Simulation summary

When Ga-site Mg in rhombohedral lanthanum gallium oxide (in the growth environment that most promotes this defect) is calculated with r2SCAN with HSE06 band edges, the formation energy for E_F in the middle of the band gap is -0.56 eV.
When C28H34CoN4O12 [P-1, No. 2] is calculated with r2SCAN+rVV10 shifted to the HSE06 gap, the direct absorption onset at α = 10 μm⁻¹ is 5.51 eV.
We ran r2SCAN+rVV10 with HSE06 band edges on Bi2SiO5(100) covered by NiSi2(110) (remark: this method failed a lab check: a barrier's change between two metals on one substrate) and found that its n-type Schottky barrier height is 0.65 eV.
We ran r2SCAN+U on Sr3Fe2IrO9 [C2/m] and found that its electric field gradient (EFG) V_zz at iridium nuclei is -2.69 ×10²¹ V/m², its asymmetry parameter η of the Ir EFG tensor is 0.89, its absolute value of eQV_zz/h at the iridium nucleus is 53.2 MHz and its highest-frequency Ir NQR line is 29.9 MHz.
When Ag6CaF12 [P-1, No. 2] is calculated with r2SCAN meta-GGA, the electron DOS effective mass is 12 mₑ, the 300 K effective density of conduction-band states N_C is 1e+21 cm⁻³, the CB1–CB2 separation within the CBM spin channel is 0.05 eV, the effective mass of holes is 11 mₑ, the m*_DOS,h is 12 mₑ and the N_v at 300 K is 9.9e+20 cm⁻³.
When MgS2O6F2 [P-3] (at 300 K) is calculated with r2SCAN+rVV10, the percentage contribution of four-phonon processes to the scattering of heat-carrying phonons is 13 and the 100 × κ_C/(κ_P + κ_C) is 9.
When electrons in La2TeO6 [P212121] is calculated with r2SCAN + SOC, the thermoelectric power (TEP) at 300 K with doping of 1e+21 per cubic centimetre is -17 uV/K.
We ran r2SCAN with HSE06 band edges on LaZn4 in contact with AlGaSb2(001) (remark: this method failed its lab check) and found that its n-type Schottky barrier height is 0.17 eV and its p-type Schottky barrier height is 0.68 eV.